DFT results

## a bilayer of H-WSTe (S-W-Te from the bottom) in AbA CbC stacking, sites lettered from the bottom, anions in capitals
LDA results
remark: not checked against measurements
E − E(AbA BaB): 41.95 meV per unit cell
interlayer spacing d (between the facing atomic planes): 3.289 angstrom
ΔV (top vacuum − bottom vacuum): 2440.5 mV
wavenumber of the rigid-layer shear mode: 9.1 1/cm
layer-breathing phonon frequency with the layers treated as rigid: 22.2 1/cm